Simulation summary

Compound	Symmetry	System	lab value	Functional	Remark	Result
Ba2CdMnO4	P3121	-	-	r2SCAN+U	-	average volume per atom 18.6 Å³ per atom
Cu4SnSiTe6(001) slab	P1, #1	-	-	r2SCAN+rVV10	-	surface formation energy 0.41 J m⁻²
Zn4In(021) slab	Cmcm, #63	-	-	r2SCAN	perhaps lowered by a distortion	surface formation energy 0.58 J m⁻²
YAG (Y3Al5O12)	-	-	-	r2SCAN+U, at the ground state's structure	-	estimated energy separation from the Ce³⁺ 5d state to the conduction band minimum 0.67 eV
AlTaN2	P63/mmc, #194	-	-	DD-RSH-CAM with spin-orbit coupling	-	computed smallest vertical gap relative to the band gap Eg, both from DD-RSH-CAM 0.42 eV
MoSi2O7	Cc, #9	-	-	r2SCAN+U	-	heat of formation -2.59 eV per atom
MgPd2Ga	Fm-3m, #225	-	-	r2SCAN	-	crystallographic density Dx 8.56 g/cm^3; cohesive energy Ec 3.90 eV per atom; electronic DOS g(EF) 0.372 per eV per atom
Ac2Si2S7	Pc, #7	-	-	r2SCAN	-	average volume per atom 24.3 Å³ per atom
Ba3H2Si2O6	Pmn21, #31	-	-	r2SCAN+rVV10	-	heat of formation -2.59 eV per atom
HfSiO4	I41/amd, #141	-	-	DD-r2SCANH with spin-orbit coupling	-	lowest direct band-to-band transition energy minus band gap in DD-r2SCANH 0.40 eV
Al4CO4	Cmc21, #36	-	-	HSE06	-	computed band gap Eg 5.18 eV
NaTeOF5	P-1, #2	-	-	r2SCAN+rVV10	-	computed band gap Eg 3.07 eV
CsLaCdTe3	Cmcm, #63	-	-	HSE06	-	computed minimum direct band gap 2.46 eV
BiGe24Si11O71F	P1, #1	-	-	r2SCAN	-	heat of formation -2.10 eV per atom
GaTaO4	I41md, #109	-	-	r2SCAN	-	modulus of rigidity (G) 109 GPa; Young's modulus E 283 GPa
M-type GdTaO4	-	-	-	HSE06	-	computed band gap Eg 5.70 eV
Tl2Mg2S3	R-3m, #166	-	-	PBEsol	-	modulus of rigidity (G) 16 GPa; Young's modulus E 40 GPa
AlTe	C2/m, #12	-	-	r2SCAN+rVV10	-	heat of formation -0.43 eV per atom
chalcopyrite LiGaTe2	-	against: water	band gap = 2.31 eV (chalcopyrite)	G0W0 from r2SCAN	-	one-shot GW band gap 2.95 eV
Co7Ge	Pmm2	-	-	r2SCAN	-	heat of formation 0.03 eV per atom
Ho3Pt2(001) slab	C2/m, #12	-	-	r2SCAN	-	surface formation energy 0.75 J m⁻²
NaMoSeS(02-1) slab	P-1, #2	-	-	r2SCAN	may be polar	surface formation energy 0.65 J m⁻²
Na2Ta3B8	R-3m, #166	-	-	r2SCAN	-	average volume per atom 11.1 Å³ per atom
Zn3Ta4O13(101) slab	P-1, #2	-	-	r2SCAN	-	surface formation energy 1.03 J m⁻²